RuPt (P-3m1) by r2SCAN -> phonon-limited in-plane resistivity ρab at 300 K 12.56 μΩ·cm, c-axis resistivity due to electron-phonon scattering at 300 K 25.93 μΩ·cm, electron-phonon coupling constant λ 0.694, mean free path of electrons at 300 K 4.258 nm
SrScAs (P4/nmm) by r2SCAN (remark: doubtful) -> phonon-limited in-plane resistivity ρab at 300 K 80.65 μΩ·cm, c-axis resistivity due to electron-phonon scattering at 300 K 60.39 μΩ·cm, electron-phonon coupling constant λ 0.256, mean free path of electrons at 300 K 5.711 nm
fcc calcium (Fm-3m), +3% strain along the [111] axis, no transverse cell relaxation by r2SCAN -> phonon-limited in-plane resistivity ρab at 300 K 5.513 μΩ·cm, c-axis resistivity due to electron-phonon scattering at 300 K 5.932 μΩ·cm, electron-phonon coupling constant λ 0.128, mean free path of electrons at 300 K 24.26 nm [observed: unstrained Ca (Fm-3m): resistivity = 3.43 μΩ cm (293 K); unstrained Ca (fcc, Fm-3m): resistivity = 3.43 μΩ cm]
Sc2Pd3Sn2 (R3m) by r2SCAN -> phonon-limited in-plane resistivity ρab at 300 K 62.43 μΩ·cm, c-axis resistivity due to electron-phonon scattering at 300 K 71.04 μΩ·cm, electron-phonon coupling constant λ 0.706, mean free path of electrons at 300 K 2.740 nm
HfPd3Zn2 (P4/mmm), using the NbPd3Zn2 cell parameters by r2SCAN -> phonon-limited in-plane resistivity ρab at 300 K 13.77 μΩ·cm, c-axis resistivity due to electron-phonon scattering at 300 K 11.21 μΩ·cm, electron-phonon coupling constant λ 0.375, mean free path of electrons at 300 K 11.01 nm
SrAuZn2Ge (I4mm), using the CaAuZn2Ge cell parameters by r2SCAN -> phonon-limited in-plane resistivity ρab at 300 K 14.25 μΩ·cm, c-axis resistivity due to electron-phonon scattering at 300 K 8.621 μΩ·cm, electron-phonon coupling constant λ 0.309, mean free path of electrons at 300 K 13.23 nm
Nb3C2 (R-3c), on the lattice of Zr3C2 by PBEsol (remark: doubtful) -> phonon-limited in-plane resistivity ρab at 300 K 145.4 μΩ·cm, c-axis resistivity due to electron-phonon scattering at 300 K 67.35 μΩ·cm, electron-phonon coupling constant λ 1.145, mean free path of electrons at 300 K 1.454 nm
Nb4Ta3Mo2 (P-3m1) by r2SCAN -> phonon-limited in-plane resistivity ρab at 300 K 19.09 μΩ·cm, c-axis resistivity due to electron-phonon scattering at 300 K 21.57 μΩ·cm, electron-phonon coupling constant λ 0.791, mean free path of electrons at 300 K 3.813 nm
HfNb2C2 (R-3m) by r2SCAN -> phonon-limited in-plane resistivity ρab at 300 K 15.69 μΩ·cm, c-axis resistivity due to electron-phonon scattering at 300 K 19.20 μΩ·cm, electron-phonon coupling constant λ 0.241, mean free path of electrons at 300 K 13.44 nm
WNbGeSi3 (P4/mmm) by r2SCAN -> phonon-limited in-plane resistivity ρab at 300 K 13.46 μΩ·cm, c-axis resistivity due to electron-phonon scattering at 300 K 46.47 μΩ·cm, electron-phonon coupling constant λ 0.200, mean free path of electrons at 300 K 13.57 nm
Nb2MoAl (P42/mmc), using the V2MoAl cell parameters by r2SCAN -> phonon-limited in-plane resistivity ρab at 300 K 61.33 μΩ·cm, c-axis resistivity due to electron-phonon scattering at 300 K 85.43 μΩ·cm, electron-phonon coupling constant λ 1.178, mean free path of electrons at 300 K 1.774 nm
SrPtSb (P63/mmc) by r2SCAN (remark: doubtful) -> phonon-limited in-plane resistivity ρab at 300 K 33.90 μΩ·cm, c-axis resistivity due to electron-phonon scattering at 300 K 307.8 μΩ·cm, electron-phonon coupling constant λ 0.767
AuNi2Zn (I-4m2) by r2SCAN -> phonon-limited in-plane resistivity ρab at 300 K 8.830 μΩ·cm, c-axis resistivity due to electron-phonon scattering at 300 K 6.449 μΩ·cm, electron-phonon coupling constant λ 0.131, mean free path of electrons at 300 K 13.16 nm
Sc4C2SSe (P-6m2) by PBEsol (remark: doubtful) -> phonon-limited in-plane resistivity ρab at 300 K 42.16 μΩ·cm, c-axis resistivity due to electron-phonon scattering at 300 K 139.1 μΩ·cm, electron-phonon coupling constant λ 0.192, mean free path of electrons at 300 K 11.42 nm
Nb4WC2N3 (P-6m2) by r2SCAN -> phonon-limited in-plane resistivity ρab at 300 K 22.63 μΩ·cm, c-axis resistivity due to electron-phonon scattering at 300 K 78.75 μΩ·cm, electron-phonon coupling constant λ 0.307, mean free path of electrons at 300 K 6.359 nm
Cu2InSb2 (P-3m1) by r2SCAN -> phonon-limited in-plane resistivity ρab at 300 K 13.41 μΩ·cm, c-axis resistivity due to electron-phonon scattering at 300 K 21.06 μΩ·cm, electron-phonon coupling constant λ 0.490, mean free path of electrons at 300 K 9.012 nm
BaZnCu (P-6m2) by PBEsol -> phonon-limited in-plane resistivity ρab at 300 K 18.34 μΩ·cm, c-axis resistivity due to electron-phonon scattering at 300 K 28.83 μΩ·cm, electron-phonon coupling constant λ 0.432, mean free path of electrons at 300 K 6.897 nm
RuCo2NiSi8 (P4/mmm), ε_biax = +3% in the (001) plane by r2SCAN -> phonon-limited in-plane resistivity ρab at 300 K 34.22 μΩ·cm, c-axis resistivity due to electron-phonon scattering at 300 K 42.03 μΩ·cm, electron-phonon coupling constant λ 0.991, mean free path of electrons at 300 K 4.018 nm
TiNi2Al3 (P4/mmm) by r2SCAN -> phonon-limited in-plane resistivity ρab at 300 K 13.82 μΩ·cm, c-axis resistivity due to electron-phonon scattering at 300 K 16.74 μΩ·cm, electron-phonon coupling constant λ 0.270, mean free path of electrons at 300 K 9.957 nm
HfZr2 (I4/mmm) by PBEsol -> phonon-limited in-plane resistivity ρab at 300 K 32.72 μΩ·cm, c-axis resistivity due to electron-phonon scattering at 300 K 41.21 μΩ·cm, electron-phonon coupling constant λ 1.178, mean free path of electrons at 300 K 1.997 nm
Lu4SnN2S (P-6m2), using the Sc4SnN2S cell parameters by r2SCAN -> phonon-limited in-plane resistivity ρab at 300 K 11.55 μΩ·cm, c-axis resistivity due to electron-phonon scattering at 300 K 229.0 μΩ·cm, electron-phonon coupling constant λ 0.230, mean free path of electrons at 300 K 11.78 nm
SrAu2Al (R-3m), on the lattice of SrPt2Al by PBEsol -> phonon-limited in-plane resistivity ρab at 300 K 8.796 μΩ·cm, c-axis resistivity due to electron-phonon scattering at 300 K 50.82 μΩ·cm, electron-phonon coupling constant λ 0.436, mean free path of electrons at 300 K 9.276 nm
Mg3AuGa3Ge2 (P-62m) by r2SCAN -> phonon-limited in-plane resistivity ρab at 300 K 26.36 μΩ·cm, c-axis resistivity due to electron-phonon scattering at 300 K 20.82 μΩ·cm, electron-phonon coupling constant λ 0.524, mean free path of electrons at 300 K 8.671 nm
V2PdAgS4 (P-3m1) by r2SCAN (remark: doubtful) -> phonon-limited in-plane resistivity ρab at 300 K 80.25 μΩ·cm, c-axis resistivity due to electron-phonon scattering at 300 K 285.3 μΩ·cm, electron-phonon coupling constant λ 0.329, mean free path of electrons at 300 K 3.755 nm